Simulation summary

r²SCAN with HSE06 band edges gives a Zr-for-La substitution (Zr_La) in tetragonal Li5La5Si4N12 (#117) (crystallographic site 2d, (x, y, z) = (0, 0.5, 0.5)) (remark: further charges may be stable) an emission FWHM at room temperature for hole capture in charge state 0 of 0.66 eV.

r²SCAN with HSE06 band edges predicts that a Ti-for-Nb substitution (Ti_Nb) in orthorhombic LaMg2NbN4 (#31) has a number of unpaired electrons per defect of charge +3 of 0.00, a number of unpaired electrons per defect of charge +2 of 1, a number of unpaired electrons per defect of charge 0 of 1 and a number of unpaired electrons per defect of charge -1 of 0.00.

r²SCAN with HSE06 band edges gives a Ge-site vacancy (V_Ge) in tetragonal GeSiS4 (#82) (remark: further charges may be stable) an E(+2/0) - E_VBM of 1.03 eV, an E_CBM - E(+2/0) of 2.55 eV, an E(0/-2) - E_VBM of 2.51 eV and an E_CBM - E(0/-2) of 1.07 eV.

r²SCAN with HSE06 band edges gives a Pt-site vacancy (V_Pt) in pyrite PtN2 (remark: further charges may be stable) a PL band width W(300 K) for electron capture by the 0 state of 0.34 eV.

DFT (r2SCAN) gives a (001) slab of orthorhombic AgCuS (#62) (S termination above Ag) an outward displacement of the outermost S atoms relative to the slab centre of 0.10 Å.

r²SCAN with HSE06 band edges predicts that a F-for-Se substitution (F_Se) in tetragonal AgCu2PSe4 (#121) (in the growth limit that most favours this defect) has a charge-state -1 formation energy (E_F at the VB maximum) of 2.25 eV.

hybrid DFT (HSE06) gives a (100) slab of cubic TiFeRhAl (#216) (TiAl termination above FeRh, from the bulk band edges) a VBM depth below vacuum of 4.47 eV.

hybrid DFT (HSE06) predicts that the (10-14) surface of TlBiTe2 (R-3m) (ending in Te over TlBi, from the bulk band edges) has an electron affinity (EA) of 4.07 eV.

r²SCAN+rVV10 with HSE06 band edges predicts that a Zr-for-Tm substitution (Zr_Tm) in monoclinic Na3Tm2InSe6 (#12) (in the growth limit that most favours this defect) (remark: further charges may be stable) has a formation energy (E_F = E_g/2) of -0.35 eV.

hybrid DFT (HSE06) gives a Na antisite on the Er site (Na_Er) in monoclinic NaErO2 (#15) (Wyckoff position 4e at (0, 0.31, 0.25)) (remark: further charges may be stable; 4f levels left out) an E(-1/-2) - E_VBM of 1.03 eV and an E_CBM - E(-1/-2) of 4.84 eV.

DFT (r2SCAN) gives the (001) surface of NiPtSi2 (P21/m) (ending in Si over Pt) an electron work function of 4.79 eV.

DFT (r2SCAN) predicts that a (100) slab of tetragonal MgZr2Ag (#99) (half a layer of ZrAg termination above MgZr) has a scalar surface stress ½ Tr f (positive if tensile) of 2.3 N/m.

DFT (r2SCAN) gives a (11-20) slab of rhombohedral Cu3VTe3S (#160) (CuTe termination above CuVTeS) a scalar surface stress ½ Tr f (positive if tensile) of 0.1 N/m.

DFT (r2SCAN) gives the (331) surface of Li2O (Fm-3m) (ending in Li over O, from the bulk band edges) an electron affinity (EA) of -0.89 eV.

r²SCAN with HSE06 band edges predicts that F on S's site in Li2SrGeS4 (I-42m) (in the growth that favours it most) has a formation energy (E_F = E_g/2) of 1.51 eV.

DFT (r2SCAN) gives a (001) slab of orthorhombic ErCd3 (#63) (ErCd3 termination above ErCd3) a scalar surface stress ½ Tr f (positive if tensile) of 1.9 N/m.

hybrid DFT (HSE06) predicts that diffusion of interstitial Sn in monoclinic ZrO2 (#14) (monoclinic, q = 0) has an energy barrier for migration along [1 0 1] of 1.99 eV.

DFT (r2SCAN) gives the P-Si pair (P_N–Si_Ga) in GaN an E_b (P_N^0 + Si_Ga^+1 -> (P_N–Si_Ga)^+1, energy released on pairing) of -0.06 eV.

DFT (r2SCAN) gives a (100) slab of cubic BaLu2O4 (#227) (half a layer of Ba termination above 2 O, from the bulk band edges) a VBM depth below vacuum of 4.29 eV.

r²SCAN with HSE06 band edges predicts that a Sn-for-In substitution (Sn_In) in chalcopyrite CuInSe2 (#122) (in the growth limit that most favours this defect) (remark: further charges may be stable) has a formation energy (E_F = E_g/2) of 0.16 eV.

hybrid DFT (HSE06) gives a (001) slab of monoclinic K2Y4Cu4Se9 (#12) (Cu termination above Se, from the bulk band edges) an electron affinity (EA) of 3.73 eV.

r²SCAN+rVV10 gives a (010) slab of orthorhombic SnTe2 (#61) (Te termination above Sn) a scalar surface stress ½ Tr f (positive if tensile) of 0.6 N/m.

DFT (r2SCAN) predicts that a (10-1) slab of monoclinic Cu2WO5 (#12) (O termination above O, from the bulk band edges) has a VBM depth below vacuum of 6.92 eV.

PBE0 gives the S-Ti pair (S_N–Ti_Al) in AlN an E(+2/+1) - E_VBM of 2.94 eV and an E(+1/0) - E_VBM of 4.39 eV.